First-principles data

Crystal  Symmetry  System  Method  Remark  Result
pristine GaN(101̄0)  -  surface N atom (bonded to 3 Ga, and to B of the adsorbate; level with the adsorbate-free surface's top heavy atom) beside reacted BCl3 (split into BCl2 (on N) and Cl (on Ga)), surface coverage 1.01 nm⁻²  r²SCAN+rVV10  other products may be lower  distance from N to its nearest bonded Ga neighbour 1.94 Å; longest N–Ga bond length 2.03 Å; nitrogen–boron bond distance to the adsorbate 1.40 Å
β-phase Si₃N₄(0001) with surface group densities of 6.0 nm⁻² (NH₂) and 6.0 nm⁻² (NH)  -  reaction N-Ti(NMe2)3* + NH3 → N-Ti(NH2)(NMe2)2* + HNMe2 (co-reactant's ligand exchange; following N-H* + Ti(NMe2)4 → N-Ti(NMe2)3* + HNMe2; the grafted Ti is bonded to one NH of the surface), in-plane supercell area 1.50 nm²  HSE06-D3(BJ)//r²SCAN+rVV10  r2SCAN+rVV10 missed its lab check on barriers; includes a rearrangement after desorption  maximum uphill energy along the full pathway through desorption, from any state to any later one 0.81 eV
Si₀.₅Ge₀.₅(100)-(2×1):Cl (one Cl per dimer atom)  -  etch step (*Si)2SiCl2 → the surface without it + SiCl2(g) (SiCl2 leaving; once the site has reacted with 1 Cl2), scission of the 2.33 Å bond at the Si center initially coordinated by Cl (2.04 Å), Cl (2.06 Å), Si (2.33 Å) and Si (2.33 Å), 1.22 nm² cell  RPBE//r²SCAN+rVV10  r2SCAN+rVV10 missed its lab check on desorption; includes the strain of a crowded layer; one random arrangement of the alloy  ΔE for the reaction giving separated products 0.16 eV
hydrogenated amorphous silicon nitride (SiN:H) with 20% H (modelled as Si44N62H26)  -  reaction Si-N + HF → Si-F + H-N of one molecule with one Si-N bond, at one 1.86 Å bond picked for a low product, with the attacked Si bonded to 4 N, and the leaving N to 3 Si at angles of 120° and 128° to the bond  r²SCAN on r²SCAN+rVV10 geometries  not checked against measurements; the glass is a bond-switching model  energy of the unreacted molecule adjacent to the bond vs. the isolated molecule and guest-free glass 0.24 eV
hexagonal Ti₅Si₃  P6₃/mcm  vacancy-assisted Mo migration, substituting for Ti, as a complex with a vacant Ti site  optB86b-vdW on r²SCAN geometries  the same calculation in r2SCAN missed its lab check; a lower path may be missing  diffusion activation energy at constant vacancy concentration 2.99 eV
Si dangling bond (backed by two Si and one O) with added OH near the interface of HfO2/SiO2 on Si(001)  -  0.6 Å beneath the top (001) surface of Si in contact with SiO₂, interface 1  HSE06  one site in one model; shallow levels aren't counted; a lower structure may be missing  q for all E_F within the Si band gap 0.00 e
added Al atom in a-MgSiO₃  -  E_F at midgap  r²SCAN  not checked against measurements; a learned potential made the glass  thermodynamically stable charge state 3 e
OH-terminated disordered RuO₂ layer on Ru(0001) at 3.8 OH/nm², modelling native ruthenium oxide  -  full inhibitor layer of bis(dimethylamino)dimethylsilane (bound by SiMe2(NMe2)2 + H* → SiC4H12N* + C2H7N), surface cell area 1.57 nm², 1.9 molecules nm⁻²  optB88-vdW//r²SCAN+rVV10  r2SCAN+rVV10 missed its lab check on layers' densities and losses; its electronic state is in doubt; one patch of a glass that a learned potential made  mean energy of reaction per molecule -1.25 eV; energy change on re-adsorption of the most loosely bound inhibitor molecule -1.25 eV
Si  -  Mn–B complex (Mnᵢ–B_Si), charge 0, spin 2, about Cs symmetry, nucleus: Si with 4 Si at 2.35 to 2.46 Å and 1 Mn at 2.46 Å, 2.46 Å from the atom with the most spin, mean of 2 alike  HSE06  -  N↑ − N↓ in the atom's Voronoi cell 0.057 electrons; PAW-sphere s spin population of the atom -0.002 electrons; PAW-sphere p spin population of the atom 0.019 electrons; d contribution to the site's PAW-sphere spin magnetisation 0.002 electrons
gaseous Hf(MeCp)2(OMe)  -  name: methoxobis(methylcyclopentadienyl)hafnium  ωB97X-D3(BJ)  -  q_Hirshfeld(Hf) 0.43 e; least positive Hirshfeld charge on one methylcyclopentadienyl ligand -0.10 e; most positive Hirshfeld charge on one methylcyclopentadienyl ligand -0.08 e; total Hirshfeld charge of the OCH₃ ligand -0.25 e; integrated spin density on the Hf atom (Hirshfeld partitioning) 0.72; lowest Hirshfeld spin population on one methylcyclopentadienyl ligand 0.13
B(OH)₂-OSi(OH)₃ + OH⁻ reaction in water (B–O cleavage, borosilicate glass cluster model)  -  plus 3 explicit H2O, etchant conc. 1 M, proceeding associatively  ωB97M-V/C-PCM//B3LYP-D4  this method missed its lab check  Gibbs free energy of the reactant complex relative to the separated reactants at 25 °C -31.7 kJ mol⁻¹; ΔG at 25 °C from the separated reactants to the first transition state (B–O bond formation with hydrogen transfer) 14.5 kJ mol⁻¹; Gibbs energy of the addition intermediate at 25 °C measured from the isolated reactants -35.6 kJ mol⁻¹; free energy of the second transition state (B–O bond breaking) relative to the isolated reactants at 25 °C 9.5 kJ mol⁻¹; G(product complex) − G(separated reactants) at 25 °C -32.4 kJ mol⁻¹
amorphous InGaZnO4 of low density (4.75 g/cm³)  -  In atom (bonded to 5 O; 2.72 Å from the defect) at interstitial H (charge +1; as a hydroxyl; nearest metals Ga at 2.4 Å, In at 2.7 Å, Zn at 2.9 Å, In at 2.9 Å and Zn at 3.2 Å)  HSE06 on r²SCAN geometries  such values missed their lab check, which had only other elements; a learned potential made the glass  ¹¹⁵In NQCC (C_Q) -222 MHz